{"compound": "(001) Na4SnS4 surface", "space_group": "P-42_1c, No. 114", "system": "10.4 Å film", "method": "DFT (PBEsol)", "mean NN distance [Å]": 2.570, "height difference between the highest and lowest nuclei in the film [Å]": 9.473, "minimum distance between any two atoms [Å]": 2.383}
{"compound": "Bi2Te2Se", "space_group": "R-3m, No. 166", "system": "isolated sheet, 2 layers", "method": "HSE06@PBE", "VBM depth below vacuum [eV]": 5.19}
{"compound": "ZrTaNbMo3C6", "space_group": "Pm, No. 6", "method": "DFT (PBEsol)", "average distance d_avg from Ta to the 6 nearest atoms [Å]": 2.185, "average distance d_avg from Nb to the 6 nearest atoms [Å]": 2.196}
{"compound": "Bi5Sb3", "space_group": "R3m, No. 160", "method": "PET-OMAD-S (machine-learned potential)", "formation energy [eV/atom]": 0.00}
{"compound": "(001) clinopyroxene MgGeO3 surface", "space_group": "C2/c, No. 15", "system": "10.3 Å film", "method": "PET-MAD-S 1.6 (machine-learned potential)", "surface formation energy [J/m^2]": 1.40}
{"compound": "(100) Ir2Pd surface", "space_group": "I4/mmm, No. 139", "system": "5.5 Å film", "method": "DFT (PBE)", "computed band-gap energy [eV]": 0.00}
{"compound": "Cd2Hg2S3Se", "space_group": "R3m, No. 160", "system": "Sb on the Hg site (next to 3 S and 1 Se), 1 in 8", "method": "DFT (PBE)", "substitution energy E_sub [eV]": 1.06}
{"compound": "TaSnSe4", "space_group": "P2/m", "method": "PBE+D3(BJ)", "formation energy [eV/atom]": -0.54}
{"compound": "TaW", "space_group": "Cmmm, No. 65", "method": "DFT (PBEsol)", "D(E) averaged from about 0.2 eV below to about 0.2 eV above EF [states/eV per atom]": 0.709, "average band velocity magnitude at EF [10⁵ m/s]": 6.643}
{"compound": "(100) Ni2GeSi surface", "space_group": "Pmn2_1, No. 31", "system": "5.1 Å film", "method": "AM05", "remark": "doubtful: it includes the strain energy of another functional's geometry", "surface formation energy [J/m^2]": 1.93}
{"compound": "(11-20) NiMoP2 surface", "space_group": "P6_3/mmc, No. 194", "system": "8.3 Å film", "method": "DFT (PBEsol)", "surface formation energy [J/m^2]": 2.23}
{"compound": "B2AsSb", "space_group": "R3m, No. 160", "method": "WC", "volume [Å3/atom]": 15.7}